Pd2AuAl3 intermetallic (P4/mmm, #123); r2SCAN meta-GGA; states at the Fermi level per eV per atom of its element (Pd 4d): 0.16; states at the Fermi level per eV per atom of its element (Au 5d): 0.061; states at the Fermi level per eV per atom of its element (Al 3p): 0.24
Co5PtS8 (F-43m); r2SCAN meta-GGA; formation energy: -0.48 eV/atom
CdCrO3 (cadmium chromium oxide) (P-1, #2); r²SCAN+U; energy above hull: 64 meV/atom; density: 6.19 g/cm³
Sr2NiPd3Ge4 (P-4m2); r2SCAN meta-GGA; interband ε2 (0.5 eV): 44; interband ε2 (0.75 eV): 58; interband ε2 (1 eV): 37; interband ε2 (1.25 eV): 24; interband ε2 (1.5 eV): 17; interband ε2 (2 eV): 10
Mn3Co4Al intermetallic (I4/mmm, #139); r2SCAN meta-GGA; plasma frequency: 2.34 eV; rms Fermi velocity: 2.27 ×10⁵ m/s; resistivity times mean free path: 23.7 ×10⁻¹⁶ Ω m²; lowest plasma frequency: 2.13 eV; highest plasma frequency: 2.44 eV; resistivity times mean free path along best axis: 21.2 ×10⁻¹⁶ Ω m²
Y3ReO7 (yttrium rhenium oxide) (C222_1, #20); r2SCAN meta-GGA; energy above hull: 24 meV/atom; cohesive energy: 6.83 eV/atom; density: 6.48 g/cm³; formation energy with spin-orbit coupling: -3.209 eV/atom
Sr6Sb2ON (Fm-3m, #225); r²SCAN+rVV10; interband ε2 (0.5 eV): 13; interband ε2 (0.75 eV): 5.7; interband ε2 (1 eV): 2.2; interband ε2 (1.25 eV): 3.7; interband ε2 (1.5 eV): 3.3; interband ε2 (2 eV): 0.31
Hf2ZrNbO (hafnium zirconium niobium oxide) (P4/mmm, #123); r2SCAN meta-GGA; width of hyperbolic range: 0.00 eV; mean interband ε2 from 800 to 2500 nm: 39
CaY2Al intermetallic (Immm, #71); r2SCAN meta-GGA; reflectance (450 nm): 55 %; reflectance (550 nm): 48 %; reflectance (633 nm): 50 %; reflectance (650 nm): 50 %
HfTiMoCu intermetallic (F-43m, #216); r2SCAN meta-GGA; mean Bader basin volume (Hf): 14.7 Å³; mean Bader basin volume (Ti): 10.9 Å³; mean Bader basin volume (Mo): 22.5 Å³; mean Bader basin volume (Cu): 16.6 Å³
Mg2PtGe (magnesium platinum germanide) (P2_1/m, #11); r2SCAN meta-GGA; nearest neighbours (Pt–Ge): 2.56 Å; nearest neighbours (Mg–Pt): 2.70 Å
CaBiBS4 (C2/m, #12); r²SCAN+rVV10; gap slope with pressure: -168 meV/GPa; theoretical gap slope with log volume: 4.20 eV; theoretical least direct gap slope with log volume: 4.20 eV; hydrostatic bulk modulus: 25.0 GPa
Zr12RhIn3 (P4/mmm); r2SCAN meta-GGA; absorption of a small sphere in water (400 to 700 nm): 16 μm²/μm³; absorption of a small sphere in water (700 to 1350 nm): 4.2 μm²/μm³
AgSe2 (silver selenide) (Pa-3, #205); r2SCAN meta-GGA; states at the Fermi level: 0.50 per eV per atom
Pd3Au2Al4 intermetallic (C2/m, #12); r2SCAN meta-GGA; mean Bader basin volume (Pd): 20.2 Å³; mean Bader basin volume (Au): 23.7 Å³; mean Bader basin volume (Al): 6.8 Å³
GaH2P3O10 (P2_1/c, #14); r2SCAN meta-GGA; nearest neighbours (H–O): 0.98 Å; nearest neighbours (P–O): 1.49 Å; nearest neighbours (Ga–O): 1.90 Å
PdF2 (Pbca); r2SCAN meta-GGA; electron effective mass: 4.50 m_e
KNi2P2 (C2/m); r2SCAN meta-GGA; colour CIELAB (L*): 74; colour CIELAB (a*): 1; colour CIELAB (b*): 8; colour CIELAB (C*): 8
C6H18B10O2 (P-1, #2); r²SCAN+rVV10; electron density of states mass: 6.9 m_e; effective density of conduction states at 300 K: 4.6e+20 per cm³; distance to the next conduction band: 0.01 eV; hole density of states mass: 18 m_e; effective density of valence states at 300 K: 1.9e+21 per cm³; distance to the next valence band: 0.04 eV
Ni3PtAl4 intermetallic (R3, #146); r2SCAN meta-GGA; interband ε2 (3 eV): 16; interband ε2 (5 eV): 9.3
NiCo3O8 (nickel cobalt oxide) (Cmc2_1, #36); r²SCAN+U shifted to the HSE06 gap; refractive index at 589 nm (along a): 4.08; refractive index at 589 nm (along b): 3.89; refractive index at 589 nm (along c): 4.49
ScMg4In5 intermetallic (P4/mmm, #123); r2SCAN meta-GGA; electrons per atom (filled shells, Sc 3d): 1.9; band centre from the Fermi level (filled shells, Sc 3d): -1.61 eV; electrons per atom (filled shells, In 5s): 1.4; band centre from the Fermi level (filled shells, In 5s): -5.59 eV; electrons per atom (filled shells, In 5p): 2.7; band centre from the Fermi level (filled shells, In 5p): -2.97 eV
Ag5(AsO4)Se (P4/nmm, #129); r2SCAN meta-GGA; bulk over shear modulus: 3.22; longitudinal sound speed: 3.62 km/s; transverse sound speed: 1.69 km/s; mean sound speed: 1.91 km/s; Debye temperature: 224 K; minimum lattice thermal conductivity: 0.61 W/(m K)
Rb3Bi2SbTe6 (C2/m, #12); HSE06 hybrid DFT; theoretical band gap: 1.37 eV